DFT results

When Lu2ZnO4 (space group Pmn21) is calculated with r²SCAN, the formation energy is -3.1 eV/atom.